Calculated properties

Within GW (G₀W₀@r2SCAN), Ba2CaPd3O6 (Fmmm) is found to have a computed widest gap in the density of states around E<sub>F</sub> of 2.567 eV and a computed occupied-unoccupied gap of 2.567 eV.

Experimentally, undoped Sr3V2O8 (rhombohedral, R-3m) has an optical gap of 3.85 eV (fundamental absorption boundary, optical absorption). Within HSE06, S substituting for O (5-fold site) in Sr3V2O8 (R-3m) (1 in 32) is found to have a computed widest gap in the density of states around E<sub>F</sub> of 4.491 eV and a computed occupied-unoccupied gap of 4.491 eV.

La<sub>2</sub>Cu<sub>2</sub>Ga (P4/mbm, #127) was studied in r2SCAN, where its near-Fermi-level density of states (DOS, window half-width ≈ 0.2 eV) equals 0.633 states/eV per atom.

Within HSE06, SrMg2SnSi (I4mm) is found to have a near-Fermi-level density of states (DOS, window half-width ≈ 0.2 eV) of 0.223 states/eV per atom.

Within HSE06, Ca<sub>2</sub>PdPtAu<sub>2</sub>Al<sub>4</sub> (Amm2, #38) is found to have a computed band gap E<sub>g</sub> of 0.0 eV.

Within HSE06, the (001) surface of LaRhSi2 (Cmcm) (6.3 Å film) (remark: doubtful: it includes the strain energy of another functional's geometry) is found to have a surface formation energy of 1.3 J/m2.

A neutral Y vacancy in Y3NiAl3Ge2 (P31m) (27-atom cell, from the pure elements) was studied in HSE06 (remark: doubtful: it includes the strain energy of another functional's geometry), where its E<sub>form</sub> equals 3.2 eV.

Within PBEsol, a (100) film of SrAl<sub>2</sub>Te<sub>4</sub> (about 12 Å thick (on the ordered crystal's own axes), with S for the outermost Te) is found to have an avg. NN distance r<sub>NN</sub> of 2.609 Å, a z<sub>max</sub> − z<sub>min</sub> of the atomic positions of 10.39 Å and a shortest interatomic distance between a substituted site and the remainder of the film of 2.277 Å.

α-CuGaO<sub>2</sub> was studied in AM05, where its formation energy from the elements equals -1.3 eV/atom.

Within r2SCAN+rVV10, a neutral Ni monovacancy (site 2 of 2) in MgNi<sub>2</sub>IrO<sub>6</sub> (R3, #146) (40-atom cell, from the pure elements) (remark: doubtful: it includes the strain energy of another functional's geometry) is found to have an E<sub>form</sub> of 4.0 eV.

A (010) slab of TiWB<sub>2</sub> (Pmc2<sub>1</sub>, #26) (13.4 Å film) was studied in r2SCAN, where its avg. NN distance r<sub>NN</sub> equals 2.054 Å, its vertical distance between the film's topmost and bottommost nuclei equals 12.13 Å and its minimum atomic pair distance r<sub>min</sub> equals 1.756 Å.

A neutral Cu monovacancy in haydeeite (MgH<sub>6</sub>Cu<sub>3</sub>O<sub>6</sub>Cl<sub>2</sub>) (36-atom cell, from the pure elements) was studied in WC (remark: doubtful: it includes the strain energy of another functional's geometry), where its E<sub>form</sub> equals 2.3 eV.

Within PBEsol+DMFT, Co<sub>7</sub>Ge<sub>4</sub> (P-6m2, #187) is found to have a maximum PM-phase persistent d-shell moment of 0.541 μ_B and a largest instantaneous d-shell magnetic moment of 1.506 μ_B.

Within DD-RSH-CAM, an Au substitutional on Ta in M-type LuTaO<sub>4</sub> (C2/c, #15) (1 in 4) is found to have a computed widest gap in the density of states around E<sub>F</sub> of 4.499 eV and a computed occupied-unoccupied gap of 4.499 eV.

Within r2SCAN, Li<sub>3</sub>Ta<sub>3</sub>O<sub>8</sub>N (P1, #1) (far pair) (remark: doubtful: the reference from which the result counts may be unsound) is found to have an energy change ΔE on forming the pair from isolated defects of -0.102 eV.

Within BLYP, a Mo substitutional on Fe in CaRuFeSi<sub>2</sub> (I-4m2, #119) (1 in 5) is found to have a near-Fermi-level density of states (DOS, window half-width ≈ 0.4 eV) of 0.767 states/eV per atom.

Within r2SCAN, a neutral S monovacancy (site 2 of 2) in a sheet of Pt<sub>3</sub>TeS<sub>4</sub>Se (36-atom cell) (remark: doubtful) is found to have an E<sub>vac</sub> − E<sub>VBM</sub> of 5.3 eV.

Br substituting for Te in PtSeTe (C2/m) (1 in 12) was studied in PBEsol, where its unit-cell parameter a equals 12.23 Å, its b equals 3.883 Å, its unit-cell parameter c equals 6.729 Å, its mean dopant-site bond length (CN = 3) equals 2.735 Å and its per-atom volume change ΔV/V<sub>0</sub> equals 0.072 %.

A Cu substitutional on Fe (next to 4 Fe and 4 Ge) in inverse Heusler Fe<sub>2</sub>CoGe (12.5% Cu) was studied in PBEsol, where its near-Fermi-level density of states (DOS, window half-width ≈ 0.4 eV) equals 0.637 states/eV per atom, its spin polarization near the Fermi level equals -22.75 %, its M<sub>tot</sub> per cell equals 20.15 μ_B and its maximum atom-resolved spin moment equals 2.639 μ_B.

HfTi<sub>4</sub>MoN<sub>6</sub> (C2/m, #12) was studied in PET-OMat-S (machine-learned potential), where its bulk modulus K equals 264 GPa.

NbNiSi<sub>2</sub> (P4/nmm, #129) was studied in r2SCAN-L, where its near-Fermi-level density of states (DOS, window half-width ≈ 0.4 eV) equals 0.510 states/eV per atom, its spin polarization near the Fermi level equals -11.66 % and its maximum atom-resolved spin moment equals 0.343 μ_B.

Within r2SCAN, a Sb substitutional on vanadium in B2 VRu (Pm-3m, #221) (1 in 16) is found to have a unit-cell parameter a of 3.011 Å, a mean dopant-site bond length (CN = 8) of 2.659 Å and a per-atom volume change ΔV/V<sub>0</sub> of 2.556 %.

A neutral In vacancy (site 7 of 7) in In7PAs4Sb2 (R3m) (42-atom cell, from the pure elements) was studied in PBEsol (remark: doubtful: it relaxed to a cell whose proportions differ from the given one's by over 8%), where its E<sub>form</sub> equals 3.8 eV.

Within HSE06, a neutral O interstitial defect in Co<sub>7</sub>NiB<sub>8</sub> (Pm, #6) (32-atom cell) (remark: doubtful: the average over energy may be far from the value at the Fermi level itself, and can even change the other way) is found to have a near-Fermi-level density of states (DOS, window half-width ≈ 0.4 eV) of 0.180 states/eV per atom.

Within v2-sregTM, a (010) slab of CsHgBrI<sub>2</sub> (P2<sub>1</sub>/m, #11) (6.7 Å film) is found to have an E<sub>vac</sub> − E<sub>VBM</sub> of 6.4 eV.

Within PBEsol+DMFT, Co2AgCu2 (P3m1) is found to have a maximum PM-phase persistent d-shell moment of 1.189 μ_B and a largest instantaneous d-shell magnetic moment of 1.740 μ_B.

Within PBEsol, a Ce substitutional on Ta in TaPd (P4/nmm, #129) (1 in 16) is found to have a unit-cell parameter a of 3.296 Å, a unit-cell parameter c of 6.035 Å, a mean dopant-site bond length (CN = 14) of 3.035 Å and a per-atom volume change ΔV/V<sub>0</sub> of 1.693 %.

Within vdW-DF3-opt1, an O substitutional on C (site 1 of 2) in Hf<sub>8</sub>C<sub>4</sub>N (R-3m, #166) (1 in 8) is found to have a near-Fermi-level density of states (DOS, window half-width ≈ 0.4 eV) of 0.364 states/eV per atom.

ordered BaSn<sub>0.75</sub>Ge<sub>2.25</sub> (Cm, #8) was studied in PBEsol, where its bulk modulus K equals 47 GPa.

A neutral Ge monovacancy in IrGe<sub>2</sub> (Fm-3m, #225) (24-atom cell) was studied in r2SCAN, where its near-Fermi-level density of states (DOS, window half-width ≈ 0.4 eV) equals 0.473 states/eV per atom.

Within HSE06, the neutral H self-interstitial in La<sub>2</sub>H<sub>5</sub> (I4<sub>1</sub>/amd, #141) (28-atom cell, H-rich) (remark: doubtful: it includes the strain energy of another functional's geometry) is found to have an E<sub>form</sub> of -0.3 eV.

A Nb substitutional on vanadium in wakefieldite (YVO<sub>4</sub>) (1 in 6) was studied in HSE06 (remark: doubtful: it includes the strain energy of another functional's geometry), where its ΔE<sub>sub</sub> equals -0.3 eV.